[EAM (force field)] Ti2NiCu (P2_1/m), [001] axis strained uniaxially by -0.75%: energy relative to the unstrained structure = 0.171 meV/atom, axial stress under uniaxial loading (tensile positive) = -0.493 GPa
[PBE] zinc-blende GeC (F-43m), [111] axis strained by +3.6%, remaining dimensions unchanged: energy relative to the unstrained structure = 19.27 meV/atom, axial stress under uniaxial loading (tensile positive) = 13.54 GPa
[SevenNet-l3i5 (machine-learned potential)] Ru3Rh2NiAl6 (Immm), +4.5% shear strain between [001] and [100]: energy relative to the unstrained structure = 5.300 meV/atom, shear component of the stress tensor = 2.829 GPa
[PBEsol] delafossite CuRhO2, [1-100] axis strained uniaxially by +1.6%: energy relative to the unstrained structure = 1.201 meV/atom, axial stress under uniaxial loading (tensile positive) = 2.343 GPa
[PET-MAD-S 1.6 (machine-learned potential)] Pu2C3-type La2C3, +1.6% (001) biaxial strain, out-of-plane dimension fixed: energy relative to the unstrained structure = 5.652 meV/atom, avg. in-plane stress (+ = tension) = 3.243 GPa
[PET-MAD-S 1.6 (machine-learned potential)] HfZrTiN3 (P3m1), -3% biaxial strain in the (0001) plane: energy relative to the unstrained structure = 23.98 meV/atom, avg. in-plane stress (+ = tension) = -11.82 GPa
[PBE] LaAlGe (I4_1md), [110] axis strained uniaxially by -0.75%: energy relative to the unstrained structure = 0.505 meV/atom, axial stress under uniaxial loading (tensile positive) = -0.961 GPa
[MACE-MPA-0 (machine-learned potential)] Pd2InAl3 (Fmm2), (100) biaxial strain, ε = -1%: energy relative to the unstrained structure = 2.195 meV/atom, avg. in-plane stress (+ = tension) = -2.064 GPa
[PET-OMAD-S (machine-learned potential)] rock-salt AlAs, (001) biaxial strain, ε = +3%: energy relative to the unstrained structure = 18.03 meV/atom, avg. in-plane stress (+ = tension) = 4.880 GPa
[LDA] HgZn3S3Te (Cm), [001] axis strained uniaxially by +0.75% (remark: doubtful: it includes the strain energy of another functional's geometry): energy relative to the unstrained structure = 0.834 meV/atom
[PBE] alpha-quartz GeO2 (P3_121), [11-20] axis strained uniaxially by +1.5%: energy relative to the unstrained structure = 0.449 meV/atom, axial stress under uniaxial loading (tensile positive) = 0.745 GPa
[PET-MAD-S 1.6 (machine-learned potential)] Zr2N2O (P2_1/m), (001) biaxial strain, ε = +1.5%: energy relative to the unstrained structure = 7.274 meV/atom, avg. in-plane stress (+ = tension) = 5.973 GPa